Computed values

At the ωB97X-D3(BJ) level, the gas-phase abstraction MoHCp(CO)3 + O → MoCp(CO)3 + OH shows a Hirshfeld partial charge on the Mo atom of the first product of 0.32 e, an O–H internuclear separation for the new bond in the second-listed product of 0.98 Å, a Mayer bond order of the new O-H bond in the second product of 0.99 and a Hirshfeld atomic charge of O in the second reaction product of -0.17 e.